Simulation summary

Within AMSET without the carriers' screening of phonons (r2SCAN's bands fitted to HSE06's, with spin-orbit coupling), InS (P63/mmc, hexagonal) is found to have a mobility of holes at 600 K by AMSET of 25 cm²/(V s), a peak power factor with holes at 600 K by AMSET of 6.9 μW/(cm K²), a Seebeck coefficient with 10¹⁹ holes per cm³ at 600 K by AMSET of 352 μV/K, a peak figure of merit with holes at 600 K for an assumed lattice of 0.34, a mobility of holes at 600 K by AMSET along the second-best axis of 7 cm²/(V s) and a rate at which polar phonons scatter holes in the pure crystal at 600 K of 139.1 per ps.
AlTaO4 (C2/m) was studied in AMSET without the carriers' screening of phonons (r2SCAN's bands fitted to HSE06's, with spin-orbit coupling), where its mobility of holes at 600 K by AMSET equals 1 cm²/(V s), its peak power factor with holes at 600 K by AMSET equals 2.8 μW/(cm K²), its Seebeck coefficient with 10¹⁹ holes per cm³ at 600 K by AMSET equals 550 μV/K, its peak figure of merit with holes at 600 K for an assumed lattice equals 0.16, its mobility of holes at 600 K by AMSET along the second-best axis equals 1 cm²/(V s) and its rate at which polar phonons scatter holes in the pure crystal at 600 K equals 350.3 per ps.
Within AMSET without the carriers' screening of phonons (r2SCAN's bands fitted to HSE06's, with spin-orbit coupling), GaNaTe2 (I4/mcm, tetragonal) is found to have a mobility of holes at 600 K by AMSET of 12 cm²/(V s), a peak power factor with holes at 600 K by AMSET of 9.1 μW/(cm K²), a Seebeck coefficient with 10¹⁹ holes per cm³ at 600 K by AMSET of 415 μV/K, a peak figure of merit with holes at 600 K for an assumed lattice of 0.42, a mobility of holes at 600 K by AMSET along the second-best axis of 13 cm²/(V s) and a rate at which polar phonons scatter holes in the pure crystal at 600 K of 233.3 per ps.
Within AMSET without the carriers' screening of phonons (r2SCAN's bands fitted to HSE06's, with spin-orbit coupling), wurtzite GaP (P63mc) is found to have a mobility of holes at 600 K by AMSET of 67 cm²/(V s), a peak power factor with holes at 600 K by AMSET of 29.2 μW/(cm K²), a Seebeck coefficient with 10¹⁹ holes per cm³ at 600 K by AMSET of 378 μV/K, a peak figure of merit with holes at 600 K for an assumed lattice of 0.85, a mobility of holes at 600 K by AMSET along the second-best axis of 76 cm²/(V s) and a rate at which polar phonons scatter holes in the pure crystal at 600 K of 37.8 per ps.
Within AMSET without the carriers' screening of phonons (r2SCAN's bands fitted to HSE06's, with spin-orbit coupling), half-Heusler PtSnTh is found to have a mobility of holes at 600 K by AMSET of 168 cm²/(V s), a peak power factor with holes at 600 K by AMSET of 175.6 μW/(cm K²), a Seebeck coefficient with 10¹⁹ holes per cm³ at 600 K by AMSET of 470 μV/K, a peak figure of merit with holes at 600 K for an assumed lattice of 3.00, a mobility of holes at 600 K by AMSET along the second-best axis of 168 cm²/(V s) and a rate at which polar phonons scatter holes in the pure crystal at 600 K of 17.0 per ps.
Within AMSET without the carriers' screening of phonons (r2SCAN's bands fitted to HSE06's, with spin-orbit coupling), HgMgSeTe (R3m, rhombohedral) is found to have a mobility of holes at 600 K by AMSET of 35 cm²/(V s), a peak power factor with holes at 600 K by AMSET of 5.7 μW/(cm K²), a Seebeck coefficient with 10¹⁹ holes per cm³ at 600 K by AMSET of 292 μV/K, a peak figure of merit with holes at 600 K for an assumed lattice of 0.29, a mobility of holes at 600 K by AMSET along the second-best axis of 52 cm²/(V s) and a rate at which polar phonons scatter holes in the pure crystal at 600 K of 148.4 per ps.
Within AMSET without the carriers' screening of phonons (r2SCAN's bands fitted to HSE06's, with spin-orbit coupling), ZrSnSe4 (Imm2) (temperature: 600, bands: hse06, carriers: holes, doping: 19) is found to have a mobility of holes at 600 K by AMSET of 12 cm²/(V s), a mobility of holes at 600 K by AMSET along the second-best axis of 15 cm²/(V s), a share of polar phonons in the pure crystal's scattering of holes at 600 K of 92 %, a rate at which polar phonons scatter holes in the pure crystal at 600 K of 206.2 per ps, a mobility with 10¹⁹ holes per cm³ at 600 K by AMSET of 11 cm²/(V s) and a conductivity with 10¹⁹ holes per cm³ at 600 K by AMSET of 17 S/cm.
Within AMSET without the carriers' screening of phonons (r2SCAN's bands fitted to HSE06's, with spin-orbit coupling), CdIn2Se4 (I-42m, tetragonal) is found to have a mobility of holes at 600 K by AMSET of 11 cm²/(V s), a peak power factor with holes at 600 K by AMSET of 8.5 μW/(cm K²), a Seebeck coefficient with 10¹⁹ holes per cm³ at 600 K by AMSET of 399 μV/K, a peak figure of merit with holes at 600 K for an assumed lattice of 0.36, a mobility of holes at 600 K by AMSET along the second-best axis of 12 cm²/(V s) and a rate at which polar phonons scatter holes in the pure crystal at 600 K of 186.5 per ps.
stannite Cu2ZnSiTe4 (I-42m) was studied in AMSET without the carriers' screening of phonons (r2SCAN's bands fitted to HSE06's, with spin-orbit coupling), where its mobility of holes at 600 K by AMSET equals 122 cm²/(V s), its peak power factor with holes at 600 K by AMSET equals 29.9 μW/(cm K²), its Seebeck coefficient with 10¹⁹ holes per cm³ at 600 K by AMSET equals 345 μV/K, its peak figure of merit with holes at 600 K for an assumed lattice equals 1.04, its mobility of holes at 600 K by AMSET along the second-best axis equals 120 cm²/(V s) and its rate at which polar phonons scatter holes in the pure crystal at 600 K equals 29.1 per ps.
Within AMSET without the carriers' screening of phonons (r2SCAN's bands fitted to HSE06's, with spin-orbit coupling), Mg2ZnS3 (Cc) is found to have a mobility of holes at 600 K by AMSET of 4 cm²/(V s), a peak power factor with holes at 600 K by AMSET of 10.3 μW/(cm K²), a Seebeck coefficient with 10¹⁹ holes per cm³ at 600 K by AMSET of 529 μV/K, a peak figure of merit with holes at 600 K for an assumed lattice of 0.45, a mobility of holes at 600 K by AMSET along the second-best axis of 3 cm²/(V s) and a rate at which polar phonons scatter holes in the pure crystal at 600 K of 291.2 per ps.
S2Sc2Se (Immm, orthorhombic) was studied in AMSET without the carriers' screening of phonons (r2SCAN's bands fitted to HSE06's, with spin-orbit coupling), where its mobility of holes at 600 K by AMSET equals 20 cm²/(V s), its peak power factor with holes at 600 K by AMSET equals 9.3 μW/(cm K²), its Seebeck coefficient with 10¹⁹ holes per cm³ at 600 K by AMSET equals 342 μV/K, its peak figure of merit with holes at 600 K for an assumed lattice equals 0.38, its mobility of holes at 600 K by AMSET along the second-best axis equals 18 cm²/(V s) and its rate at which polar phonons scatter holes in the pure crystal at 600 K equals 156.7 per ps.
Within AMSET without the carriers' screening of phonons (r2SCAN's bands fitted to HSE06's, with spin-orbit coupling), As2SSe2 (C2/m, monoclinic) is found to have a mobility of holes at 600 K by AMSET of 9 cm²/(V s), a peak power factor with holes at 600 K by AMSET of 8.7 μW/(cm K²), a Seebeck coefficient with 10¹⁹ holes per cm³ at 600 K by AMSET of 424 μV/K, a peak figure of merit with holes at 600 K for an assumed lattice of 0.41, a mobility of holes at 600 K by AMSET along the second-best axis of 7 cm²/(V s) and a rate at which polar phonons scatter holes in the pure crystal at 600 K of 232.0 per ps.